Simulation summary

[r2SCAN] Mg2SnHg3Se3Te3 in Cm: conduction-band effective mass = 0.11 m_0
[rev-vdW-DF2] Mg2SeCl2 in P-3m1 (remark: doubtful): conduction-band effective mass = 0.29 m_0
[r2SCAN+rVV10] ZnSiN2 in R3m: conduction-band effective mass = 0.26 m_0
[r2SCAN] LiAg2NbSeS3 in Cm: conduction-band effective mass = 1.31 m_0
[r2SCAN] Sr3Ti2SnO9 in P-3m1: conduction-band effective mass = 1.30 m_0
[BEEF-vdW] B5N2P2As in I-4m2: conduction-band effective mass = 0.31 m_0
[PBEsol] LaAgW2O8 in I-4: conduction-band effective mass = 1.23 m_0
[PBEsol] MgCdZn2Se4 in R3m: conduction-band effective mass = 0.10 m_0
[LDA] Na2SiSeO6 in R3: conduction-band effective mass = 0.63 m_0
[PBEsol] KAlSnO4 in I-4: conduction-band effective mass = 0.50 m_0
[PBEsol] In4AlP2As3 in R3m (remark: doubtful: the gap is so narrow that the bands may be inverted): conduction-band effective mass = 0.03 m_0
[r2SCAN] Cd2Be3STe4 in R3m: conduction-band effective mass = 0.23 m_0
[r2SCAN+D3(BJ)] PoGa2S4 in I4/m: conduction-band effective mass = 0.39 m_0
[PBEsol] FrScO2 in P63/mmc: conduction-band effective mass = 0.39 m_0
[r2SCAN] Ga4BAs5 in R3m (remark: doubtful: the gap is so narrow that the bands may be inverted): conduction-band effective mass = 0.08 m_0
[HISS] Hg3MoN4 in Pmn21: conduction-band effective mass = 0.97 m_0